Calculated properties

| compound | symmetry | case | theory | electron affinity (EA) [eV] | expt. |
|---|---|---|---|---|---|
| CuInSe2 | R3m | (11-20)-oriented surface, 4.1 Å film | GGA-PBEsol | 4.05 | CuInSe2 (chalcopyrite, I-42d): electron affinity 4.58 eV (300 K) |